Simulation summary

NZr2 (space group P4_2/mnm)
functional: DFT-PBEsol
formation energy: -1.41 eV/atom

BP, sheet
functional: DFT (LDA)
electron affinity: 4.46 eV

MnPbS2 (space group C2/m)
functional: DFT (LDA)
remark: doubtful: it includes the strain energy of another functional's geometry
formation energy: -0.52 eV/atom

K2Te (space group Fm-3m), +4.5% shear strain between [001] and [110]
functional: AM05
mean electron effective mass: 0.31 m_e

AlGaAsP (space group Pmm2), -2.4% biaxial strain in the (010) plane
functional: PET-OMAD-S (machine-learned potential)
volume: 20.8 Å³/atom

B2 GaIr
functional: DFT-PBEsol
remark: doubtful: differences from other cells or methods may come from unequal k-meshes, smearings or other settings
longitudinal speed of sound in a polycrystal: 4.501 km/s
transverse speed of sound in a polycrystal: 1.808 km/s
elastic Debye temperature: 253.8 K

Ge2MgO6Zn (space group R3)
functional: DFT-PBEsol
volume: 9.6 Å³/atom

HfNbO8VZr (space group I-4), at 1.5 GPa
functional: r²SCAN+D3(BJ)
largest spin moment on one atom: 1.488 μB

ordered Hf0.25Zr0.75S2 (space group I-42m)
functional: DFT-PBEsol
hole mass (harmonic mean over directions): 0.419 m_e

Ag2CuSn (space group Pmn2_1), -0.5% biaxial strain in the (001) plane
functional: DFT-PBEsol
volume: 16.7 Å³/atom

Ba2H3NO6 (space group P-62m), +1% uniaxial strain along [0001]
functional: DFT-PBEsol
hole mass (harmonic mean over directions): 1.298 m_e
energy relative to the unstrained cell: 0.190 meV/atom
uniaxial stress, positive in tension: 0.769 GPa

BaMn2O6Sn (space group P4/mmm)
functional: DFT-PBEsol
formation energy: -1.87 eV/atom

wurtzite MgO (space group P6_3mc), +1.5% shear strain between [11-20] and [1-100]
functional: DFT-PBEsol
static dielectric constant: 6.0
observed: unstrained MgO (Fm-3m): static permittivity = 9.8 (bulk)

SSeW, freestanding sheet, +3.2% biaxial strain in its plane
functional: HSE06@PBE
calculated band gap: 1.55 eV

CGeO4 (space group C2), on the lattice of SiCO4
functional: DFT-PBE
mean electron effective mass: 0.66 m_e

CuLaO3Rb (space group Imm2)
functional: PW91
density of states within about 0.2 eV of the Fermi level: 0.169 states/eV per atom